1. IrThY$_{3}$Br$_{5}$ in Cm: r2SCAN+rVV10 spin polarisation of the current, negative for the minority spin 0.0 %, root-mean-square Fermi velocity 1.92 10⁵ m/s, lowest plasma frequency of any direction 0.35 eV, resistivity times mean free path 60.8 10⁻¹⁶ Ω m², resistivity times mean free path, along the best axis 23.1 10⁻¹⁶ Ω m², resistivity times mean free path, along the worst axis 547.8 10⁻¹⁶ Ω m²
2. C15 V$_{2}$Hf in Fd$\bar{3}$m: r2SCAN spin polarisation of the current, negative for the minority spin 0.0 %, lowest plasma frequency of any direction 3.36 eV, highest plasma frequency of any direction 3.36 eV, resistivity times mean free path 10.4 10⁻¹⁶ Ω m², resistivity times mean free path, along the best axis 10.4 10⁻¹⁶ Ω m², resistivity times mean free path, along the worst axis 10.4 10⁻¹⁶ Ω m²
3. AuPtCa$_{2}$As$_{2}$ in P$\bar{6}$m2: r2SCAN+rVV10 spin polarisation of the current, negative for the minority spin 0.0 %, root-mean-square Fermi velocity 6.76 10⁵ m/s, lowest plasma frequency of any direction 0.97 eV, resistivity times mean free path 23.8 10⁻¹⁶ Ω m², resistivity times mean free path, along the best axis 17.0 10⁻¹⁶ Ω m², resistivity times mean free path, along the worst axis 116.9 10⁻¹⁶ Ω m²
4. Li3Ba4Ge3As2 in Pmm2: r2SCAN spin polarisation of the current, negative for the minority spin 0.0 %, lowest plasma frequency of any direction 0.26 eV, highest plasma frequency of any direction 1.91 eV, resistivity times mean free path 79.3 10⁻¹⁶ Ω m², resistivity times mean free path, along the best axis 48.8 10⁻¹⁶ Ω m², root-mean-square Fermi velocity 3.25 10⁵ m/s
5. KPd3B in P6/mmm: r2SCAN spin polarisation of the current, negative for the minority spin 0.0 %, lowest plasma frequency of any direction 3.83 eV, highest plasma frequency of any direction 4.62 eV, resistivity times mean free path 21.9 10⁻¹⁶ Ω m², resistivity times mean free path, along the best axis 19.6 10⁻¹⁶ Ω m², resistivity times mean free path, along the worst axis 23.4 10⁻¹⁶ Ω m²
6. In$_{5}$Th$_{3}$ in Cmcm: r2SCAN spin polarisation of the current, negative for the minority spin 0.0 %, lowest plasma frequency of any direction 2.27 eV, highest plasma frequency of any direction 2.89 eV, resistivity times mean free path 31.0 10⁻¹⁶ Ω m², resistivity times mean free path, along the best axis 23.9 10⁻¹⁶ Ω m², resistivity times mean free path, along the worst axis 36.6 10⁻¹⁶ Ω m²
7. SnCoY in Pnma: r2SCAN spin polarisation of the current, negative for the minority spin 0.0 %, lowest plasma frequency of any direction 1.38 eV, highest plasma frequency of any direction 1.66 eV, resistivity times mean free path 44.7 10⁻¹⁶ Ω m², resistivity times mean free path, along the best axis 41.6 10⁻¹⁶ Ω m², resistivity times mean free path, along the worst axis 50.1 10⁻¹⁶ Ω m²
8. NiSc in Pm$\bar{3}$m: r2SCAN spin polarisation of the current, negative for the minority spin 0.0 %, lowest plasma frequency of any direction 6.58 eV, highest plasma frequency of any direction 6.58 eV, resistivity times mean free path 7.2 10⁻¹⁶ Ω m², resistivity times mean free path, along the best axis 7.2 10⁻¹⁶ Ω m², resistivity times mean free path, along the worst axis 7.2 10⁻¹⁶ Ω m²